DFT results

Formula & Space group & Case & measured & Method & Remark & Result \\
\hline
zinc-blende InSb & F-43m & (110) surface, 7.0 Å film & ionisation energy 4.77 eV (single crystal, (110) face, photoelectric threshold) & revPBE & - & ionization potential 4.50 eV \\
TiTaC2 & P4/mmm, No. 123 & - & - & DFT-r2SCAN & doubtful & density of states N(E) averaged over approximately E_F ± 0.4 eV 0.249 states/eV per atom \\
4H-ZnS & P63mc & (10-10) surface, 6.7 Å film & ZnS (phase not stated): ionisation energy 7.5 eV & HSE06@PBE & - & ionization potential 6.78 eV \\
A-type yttrium oxide & - & (11-20) facet, film 11.0 angstroms in thickness & Y2O3 (Ia-3): electron affinity 1.84 eV & r2SCAN+D3(BJ)-ATM & - & electron affinity 1.17 eV \\
corundum-type indium oxide & R-3c, No. 167 & (0001) facet, film 12.3 angstroms in thickness & - & DFT-PBEsol & - & γ_surf 1.27 J m⁻² \\
Ga6AlInP6As2 & P1 & - & - & GFN1-xTB (tight binding) & - & formation energy referenced to the Cm phases of Ga3AlP3As and Ga3InP3As -15.59 meV atom⁻¹ \\
delta-gallium selenide & P6_3mc, No. 186 & nanosheet, number of layers: 3 & - & r2SCAN+D3(BJ)-ATM & - & effective mass of electrons 0.15 mₑ \\
ZnSiPAs & Cc, No. 9 & - & - & DFT-r2SCAN & - & direction-averaged hole mass m_h (harmonic mean) 0.238 mₑ \\
Sc3CdAg2Sn3 & Amm2, No. 38 & - & - & DFT-PBEsol & doubtful & density of states N(E) averaged over approximately E_F ± 0.4 eV 0.476 states/eV per atom \\
PbSiC2 & P3m1, No. 156 & (11-20) facet, film 5.1 angstroms in thickness & - & DFT-HSE06 & - & ionization potential 4.96 eV \\
WVS2Se2 & P-6m2 & neutral W vacancy, 24-atom cell & - & PBE+D3(BJ) & - & spin polarization ratio near the Fermi energy -11.68 %; cell spin magnetic moment 2.456 μ_B; highest spin moment of any atom 0.595 μ_B \\
Sr2VO4 & - & (001)-oriented slab, about 13 Å thick, with calcium in place of the outermost strontium & - & DFT (LDA) & - & density of states N(E) averaged over approximately E_F ± 0.2 eV 0.402 states/eV per atom; spin polarization ratio near the Fermi energy 80.86 %; highest spin moment of any atom 0.579 μ_B \\
Mg2Zn2SSe3 & P3m1 & Al substituting for Zn (next to 4 Se), 25% Al & - & DFT (LDA) & doubtful & cell spin magnetic moment 0.000 μ_B; highest spin moment of any atom 0.000 μ_B \\
ScInN2 & R-3m, No. 166 & carbon replacing nitrogen, 1 of 14 replaced & - & DFT-PBE & - & computed largest eigenvalue gap in the neighborhood of the Fermi level 1.770 eV; computed E_gap (HOMO-LUMO) 0.000 eV \\
hexagonal close-packed magnesium & - & - & - & DFT-PBE & doubtful & average electron speed at the Fermi level 9.207 10⁵ m/s \\
Si2GeSn & R3m & - & - & DFT-PBE & - & density of states N(E) averaged over approximately E_F ± 0.4 eV 0.099 states/eV per atom \\